DFT results

* NaTlCdF6 (space group P42nm): DFT-r2SCAN hole effective mass m$_{h}$* in the (001) plane 2.5 m₀, hole effective mass along [001] 6.8 m₀
* VFeF$_{6}$ (space group R-3, No. 148): r²SCAN+U single-crystal elastic constant C11 69.9 GPa, single-crystal elastic constant C12 -21.0 GPa, single-crystal elastic constant C13 28.8 GPa, single-crystal elastic constant C33 108 GPa, single-crystal elastic constant C44 60.5 GPa, single-crystal elastic constant C14 -29.5 GPa
* ZrZn11 (space group I41/amd): DFT-r2SCAN number of 4d electrons per zirconium atom in filled states 3.8, DOS-weighted average of E − E$_{F}$ over occupied Zr 4d states -2.01 eV, number of 3d electrons per zinc atom in filled states 10, DOS-weighted average of E − E$_{F}$ over occupied Zn 3d states -8.21 eV
* monoclinic CLi2MnO7P (space group P21/m): r²SCAN+U volume 11.1 A^3/atom